DFT results

| Crystal | Symmetry | Functional | Result |
|---|---|---|---|
| tetragonal VNiZn | I4mm, No. 107 | DFT (r2SCAN) | plasma energy 3.69 eV; root mean square (RMS) electron velocity on the Fermi surface 3.01 ×10⁵ m/s; ρ0λ product 11.7 ×10⁻¹⁶ Ω m²; smallest principal plasma frequency 3.65 eV; maximum plasma frequency 3.77 eV; electrical resistivity times electron mean free path (ρ·λ) for transport along the best axis 11.4 ×10⁻¹⁶ Ω m² |
| orthorhombic Ca2Rh2Sn | Immm, No. 71 | DFT (r2SCAN) | plasma energy 4.59 eV; root mean square (RMS) electron velocity on the Fermi surface 5.39 ×10⁵ m/s; ρ0λ product 13.6 ×10⁻¹⁶ Ω m²; smallest principal plasma frequency 3.28 eV; maximum plasma frequency 5.86 eV; electrical resistivity times electron mean free path (ρ·λ) for transport along the best axis 9.42 ×10⁻¹⁶ Ω m² |
| rhombohedral Pd12Cu6Bi | R-3, No. 148 | DFT (r2SCAN) | plasma energy 3.34 eV; root mean square (RMS) electron velocity on the Fermi surface 3.10 ×10⁵ m/s; ρ0λ product 15.6 ×10⁻¹⁶ Ω m²; smallest principal plasma frequency 3.14 eV; maximum plasma frequency 3.70 eV; electrical resistivity times electron mean free path (ρ·λ) for transport along the best axis 12.8 ×10⁻¹⁶ Ω m² |
| cubic HoAu | Pm-3m, No. 221 | DFT (r2SCAN) | plasma energy 5.74 eV; root mean square (RMS) electron velocity on the Fermi surface 7.86 ×10⁵ m/s; ρ0λ product 12.1 ×10⁻¹⁶ Ω m² |